HfZrO4 (Pc), F_O defect, 1Hf+2Zr-coordinated O site (mean 2.11 Å), net spin polarization 0 μB in the +1 charge state and 1 μB in the 0 charge state, +1 state taken in its metastable configuration | HISS (remark: from an extrapolated curve; such values missed their lab check) | energy released on relaxing charge state 0 from the equilibrium geometry of charge state +1 to its own: 0.88 eV | Huang–Rhys factor on the q = 0 potential energy surface, starting from the q = +1 structure: 16